DFT results

According to r2SCAN-D4//ωB97X-D3(BJ), the gas-phase dissociative electron attachment e⁻ + BrCl → Br⁻ + Cl (remark: not checked against measurements) has a thermochemical threshold energy at 0 K of -1.09 eV.
At the ωB97M-V//ωB97X-D3(BJ) level, the gas-phase dissociative ionization e⁻ + NMe2Pr → (CH3)2NCH2CH2⁺ (rearranged) + CH3 + 2 e⁻ (parent molecule: N,N-dimethylpropylamine) shows a thermochemical threshold energy at 0 K of 8.44 eV.
At the B2GP-PLYP-D3(BJ)//ωB97X-D3(BJ) level, the gas-phase dissociative ionization e⁻ + TMCTS → C3H13O4Si4 (SMILES C[SiH]1O[SiH]O[SiH](C)O[SiH](C)O1) + CH3⁺ + 2 e⁻ (parent molecule: 2,4,6,8-tetramethylcyclotetrasiloxane) (remark: not checked against measurements) shows a thermochemical threshold energy at 0 K of 13.74 eV.
According to ωB97M-V//ωB97X-D3(BJ), the gas-phase dissociative ionization e⁻ + Hf(MeCp)Me(OMe) → Hf(MeCp)Me + OCH3⁺ (rearranged) + 2 e⁻ (remark: not checked against measurements; spin-contaminated) has a thermochemical threshold energy at 0 K of 12.34 eV.
According to CCSD(T)//ωB97X-D3(BJ), dissociative electron ionisation of an isolated SiF₃Cl molecule giving neutral SiF₃, Cl⁺ and 2 outgoing electrons (remark: not checked against measurements) has a thermochemical threshold energy at 0 K of 17.95 eV.
At the CCSD(T)//ωB97X-D3(BJ) level, the dissociative (e,2e) ionization of gas-phase HfCl(OH) to OH⁺ and neutral HfCl (remark: not checked against measurements; the spin-orbit correction may lower a closed shell slightly too much) shows a thermochemical threshold energy at 0 K of 18.74 eV.
At the CCSD(T)//ωB97X-D3(BJ) level, the gas-phase DI channel e⁻ + SF₄Br → 2e⁻ + SF₄⁺ + Br (remark: not checked against measurements; a species has a lower, rearranged form; the neutral has a lower form) shows a thermochemical threshold energy at 0 K of 10.91 eV.
According to PBE0-D3(BJ)//ωB97X-D3(BJ), the gas-phase ion-pair formation e⁻ + GeMe3(CF3) → GeMe3⁺ + CF3⁻ + e⁻ (remark: not checked against measurements) has a thermochemical threshold energy at 0 K of 8.14 eV.
According to ωB97M-V//ωB97X-D3(BJ), the gas-phase ion-pair dissociation e⁻ + ClO₃F → ClO₃⁺ + F⁻ + e⁻ (remark: not checked against measurements) has a thermochemical threshold energy at 0 K of 10.46 eV.
At the CCSD(T)//ωB97X-D3(BJ) level, the gas-phase dissociative electron attachment e⁻ + Si(nBu)Cl2 → SiCl2⁻ + nBu (remark: not checked against measurements) shows a thermochemical threshold energy at 0 K of 0.75 eV.
According to ωB97M-V//ωB97X-D3(BJ), dissociative electron ionisation of an isolated CH₂SiH₃ molecule giving neutral SiH₃CH, H⁺ and 2 outgoing electrons (parent molecule: silylmethyl radical) (remark: not checked against measurements) has a thermochemical threshold energy at 0 K of 17.83 eV.
At the r2SCAN-D4//ωB97X-D3(BJ) level, the dissociative (e,2e) ionization of gas-phase NbF₅(PH₃) to PH₃⁺ and neutral NbF₅ (remark: not checked against measurements) shows a thermochemical threshold energy at 0 K of 10.14 eV.
At the ωB97M-V//ωB97X-D3(BJ) level, the gas-phase ion-pair formation e⁻ + SiPh(OMe)2 → Si(OMe)2⁺ + Ph⁻ + e⁻ (remark: not checked against measurements) shows a thermochemical threshold energy at 0 K of 9.47 eV.
According to ωB97M-V//ωB97X-D3(BJ), the gas-phase ion-pair formation e⁻ + Al(iBu)2 → Al(iBu)⁺ + iBu⁻ + e⁻ (remark: not checked against measurements) has a thermochemical threshold energy at 0 K of 8.77 eV.
According to CCSD(T)//ωB97X-D3(BJ), the reaction Nb(O)H₃(g) + e⁻ → Nb(O)H₂⁻(g) + H(g) (remark: not checked against measurements; some of this molecule's thresholds have a large triples correction) has a thermochemical threshold energy at 0 K of 1.47 eV.
At the PBE0-D3(BJ)//ωB97X-D3(BJ) level, the gas-phase dissociative ionization e⁻ + SiF(NMe2) → Si(NMe2) + F⁺ + 2 e⁻ (remark: not checked against measurements) shows a thermochemical threshold energy at 0 K of 23.54 eV.
According to PBE0-D3(BJ)//ωB97X-D3(BJ), the gas-phase dissociative ionization e⁻ + NEtMe → C2H5 + NMe⁺ (rearranged) + 2 e⁻ (parent molecule: ethylmethylaminyl radical) (remark: not checked against measurements) has a thermochemical threshold energy at 0 K of 10.69 eV.
At the r2SCAN-D4//ωB97X-D3(BJ) level, the gas-phase dissociative electron attachment e⁻ + thiophene → C4H3S (SMILES [c]1ccsc1) + H⁻ (remark: not checked against measurements) shows a thermochemical threshold energy at 0 K of 4.03 eV.
At the PBE0-D3(BJ)//ωB97X-D3(BJ) level, the gas-phase dissociative ionization e⁻ + Mo(CO)4(CNMe) → Mo(CO)3(CNMe) + CO⁺ + 2 e⁻ (CNMe: methyl isocyanide) (remark: not checked against measurements) shows a thermochemical threshold energy at 0 K of 15.68 eV.
According to ωB97M-V//ωB97X-D3(BJ), the gas-phase dissociative ionization e⁻ + MoCl(NCMe) → Mo(NCMe)⁺ (rearranged) + Cl + 2 e⁻ (NCMe: acetonitrile) (remark: not checked against measurements; a ground state's spin is unsure) has a thermochemical threshold energy at 0 K of 9.99 eV.
At the B2GP-PLYP-D3(BJ)//ωB97X-D3(BJ) level, the gas-phase ion-pair dissociation e⁻ + WO₂(OH)₂ → WO(OH)₂⁺ + O⁻ + e⁻ (remark: not checked against measurements) shows a thermochemical threshold energy at 0 K of 13.59 eV.
At the B2GP-PLYP-D3(BJ)//ωB97X-D3(BJ) level, the reaction SbFBr₂(g) + e⁻ → SbFBr⁻(g) + Br(g) (remark: not checked against measurements; a ground state's spin is unsure) shows a thermochemical threshold energy at 0 K of 1.22 eV.
According to CCSD(T)//ωB97X-D3(BJ), dissociative electron ionisation of an isolated SrH₂ molecule giving neutral SrH, H⁺ and 2 outgoing electrons (remark: not checked against measurements) has a thermochemical threshold energy at 0 K of 15.98 eV.
According to B2GP-PLYP-D3(BJ)//ωB97X-D3(BJ), dissociative ionization of gaseous CoH(CO)₂ to CoH(CO)⁺ + CO + 2e⁻ by electron impact (remark: not checked against measurements; a ground state's spin is unsure) has a thermochemical threshold energy at 0 K of 9.54 eV.